{"compound": "Si(110), with one H on each top Si atom, after replacing 2.4 H per nm² by F", "system": "removal of one surface atom as SiF2(g), 1.25 nm² cell", "method": "rev-vdW-DF2//r2SCAN+rVV10", "remark": "not checked against measurements; an upper bound", "E_rem, lowest value among the sites found, any ligands sourced from the surface [eV]": 4.34}